DFT results

r²SCAN predicts that Mn substituting for Pb (3-fold site) in Pb3O4 in P42/mbc (1 in 12) (remark: doubtful: the moment doesn't fit the electron count, so bands are partly filled on this k-mesh) has a net spin magnetic moment per cell of 3.326 μ_B and a maximum spin magnetic moment on a single atom of 3.213 μ_B.
r²SCAN predicts that Sb substituting for Cd (site 2 of 2) in Cd2HgZn3Se6 in P3m1 (25% Sb) (remark: doubtful) has a net spin magnetic moment per cell of 0.500 μ_B and a maximum spin magnetic moment on a single atom of 0.143 μ_B.
r²SCAN+D3(BJ)-ATM predicts that As on the S site (site 2 of 3) in Mg6S5Se in C2/m, no. 12 (sublattice concentration 1/20) has a net spin magnetic moment per cell of 1 μ_B and a maximum spin magnetic moment on a single atom of 0.420 μ_B.
SCAN+rVV10 gives O on the N site (3-fold site) in SrN6 in Fddd, no. 70 (sublattice concentration 1/36) a net spin magnetic moment per cell of 1 μ_B and a maximum spin magnetic moment on a single atom of 0.307 μ_B.
HSE predicts that a neutral Fe-on-Ta antisite in Ba3FeTa2O9 in P-3m1 (30-atom cell) has a net spin magnetic moment per cell of 15 μ_B and a maximum spin magnetic moment on a single atom of 4.182 μ_B.
r²SCAN+D3(BJ) gives Sn on the W site (6-fold site) in La2W2O9 in P-1, no. 2 (sublattice concentration 1/4) a net spin magnetic moment per cell of 2 μ_B and a maximum spin magnetic moment on a single atom of 0.644 μ_B.
SCAN0 gives Pt substituting for Al in AgAlO2 in P63/mmc (12.5% Pt) (remark: doubtful) a net spin magnetic moment per cell of 0.500 μ_B and a maximum spin magnetic moment on a single atom of 0.268 μ_B.
r²SCAN predicts that Sn on the Cr site (site 1 of 2) in MnCr2TiSe6 in R3, no. 146 (sublattice concentration 1/6) (remark: doubtful: the moment doesn't fit the electron count, so bands are partly filled on this k-mesh) has a net spin magnetic moment per cell of 0.880 μ_B and a maximum spin magnetic moment on a single atom of 4.279 μ_B.
GGA-PBEsol gives Ta on the Y site (12-fold site) in Y3RuI3 in P21/m, no. 11 (sublattice concentration 1/12) (remark: doubtful: the moment doesn't fit the electron count, so bands are partly filled on this k-mesh) a net spin magnetic moment per cell of 0.654 μ_B and a maximum spin magnetic moment on a single atom of 0.382 μ_B.
r²SCAN predicts that Te on the Cu site in delafossite CuGaO2 (dopant: Te, 14.3%) has a net spin magnetic moment per cell of 1 μ_B and a maximum spin magnetic moment on a single atom of 0.186 μ_B.
BLYP+U gives Pd substituting for Al in rhombohedral LaAlO3 in R-3c (1 in 8) a net spin magnetic moment per cell of 1 μ_B and a maximum spin magnetic moment on a single atom of 0.580 μ_B.
LDA predicts that Bi substituting for Te in CaYCuSTe2 in Cmcm (1 in 12) (remark: doubtful) has a net spin magnetic moment per cell of 0.185 μ_B and a maximum spin magnetic moment on a single atom of 0.076 μ_B.
HSE12 predicts that W on the Mo site in SnMoO4 in I41md, no. 109 (sublattice concentration 1/4) (remark: not the ground state) has a net spin magnetic moment per cell of 8 μ_B and a maximum spin magnetic moment on a single atom of 1.810 μ_B.
r²SCAN predicts that Si on the S site in zinc-blende BeS in F-43m, no. 216 (sublattice concentration 1/27) has a net spin magnetic moment per cell of 2 μ_B and a maximum spin magnetic moment on a single atom of 0.503 μ_B.
mTASK predicts that Sn on the Al site (site 7 of 7) in Al7As5Sb2 in R3m, no. 160 (sublattice concentration 1/21) (remark: doubtful) has a net spin magnetic moment per cell of 0.263 μ_B and a maximum spin magnetic moment on a single atom of 0.047 μ_B.
mBEEF gives Ir on the S site (site 2 of 3) in TiS3 in P21/m, no. 11 (sublattice concentration 1/24) a net spin magnetic moment per cell of 0.999 μ_B and a maximum spin magnetic moment on a single atom of 0.597 μ_B.
r²SCAN gives Co on the Pd site in Sc4Pd2AuIn in R-3m, no. 166 (sublattice concentration 1/8) (remark: doubtful) a net spin magnetic moment per cell of 0.904 μ_B.
r²SCAN gives P on the O site in double perovskite Ba2ScSbO6 (sublattice concentration 1/24) a net spin magnetic moment per cell of 1 μ_B and a maximum spin magnetic moment on a single atom of 0.418 μ_B.
AM05 predicts that Cu substituting for Zn in ZnO2 in Pa-3 (1 in 16) has a net spin magnetic moment per cell of 1 μ_B and a maximum spin magnetic moment on a single atom of 0.509 μ_B.
r²SCAN predicts that Pd on the Co site (site 2 of 2) in RhCo2Ni3Al6 in Amm2, no. 38 (sublattice concentration 1/4) (remark: doubtful) has a net spin magnetic moment per cell of 3.924 μ_B.
optB86b-vdW predicts that Te on the Bi site in Bi2Se3O10 in C2/c, no. 15 (sublattice concentration 1/4) has a net spin magnetic moment per cell of 1 μ_B and a maximum spin magnetic moment on a single atom of 0.405 μ_B.
r²SCAN gives F on the O site (6-fold site) in Li3BiO4 in P2/c, no. 13 (dopant: F, 4.17%) a net spin magnetic moment per cell of 1 μ_B and a maximum spin magnetic moment on a single atom of 0.232 μ_B.
HLE17 predicts that Zr on the Al site in high-temperature hexagonal BaAl2O4 (sublattice concentration 1/12) has a net spin magnetic moment per cell of 0.996 μ_B and a maximum spin magnetic moment on a single atom of 0.161 μ_B.
GGA-PBEsol predicts that a neutral Cr-on-Pd antisite (site 2 of 5) in CrPd14Ga in P4/mmm (32-atom cell) (remark: doubtful) has a net spin magnetic moment per cell of 8.554 μ_B.
LDA predicts that As substituting for Se (next to 1 La, 3 Na and 2 Y) in Na2LaYSe4 in P2/m (1 in 16) has a net spin magnetic moment per cell of 1 μ_B and a maximum spin magnetic moment on a single atom of 0.618 μ_B.
GGA-PBEsol predicts that Fe3Ni in P2/m, no. 10 has a net spin magnetic moment per cell of 32.54 μ_B and a maximum spin magnetic moment on a single atom of 2.497 μ_B.
GGA-PBEsol gives N on the O site (site 3 of 9) in K3TaNb2O9 in Pm, no. 6 (sublattice concentration 1/18) a net spin magnetic moment per cell of 1 μ_B and a maximum spin magnetic moment on a single atom of 0.563 μ_B.
r²SCAN predicts that a neutral Lu vacancy (site 2 of 2) in Lu2TaNbO8 in P2 (24-atom cell) has a net spin magnetic moment per cell of 3 μ_B and a maximum spin magnetic moment on a single atom of 0.510 μ_B.
r²SCAN+rVV10 predicts that Mn on the Sb site (site 4 of 4) in Sb4Te3 in R-3m, no. 166 (dopant: Mn, 12.5%) (remark: doubtful: the moment doesn't fit the electron count, so bands are partly filled on this k-mesh) has a net spin magnetic moment per cell of 4.444 μ_B and a maximum spin magnetic moment on a single atom of 4.364 μ_B.
GGA-PBEsol gives Te on the Cl site in LuWO4Cl in P-1, no. 2 (sublattice concentration 1/4) a net spin magnetic moment per cell of 1 μ_B and a maximum spin magnetic moment on a single atom of 0.579 μ_B.
r²SCAN predicts that neutral antisite vanadium on the Ac sublattice in AcZn2VN4 in I-42m, no. 121 (supercell of 32 atoms) has a net spin magnetic moment per cell of 2 μ_B.
r²SCAN gives a neutral Ta vacancy in FrRb2TaTe4 in I-42m (32-atom cell) a net spin magnetic moment per cell of 3 μ_B and a maximum spin magnetic moment on a single atom of 0.481 μ_B.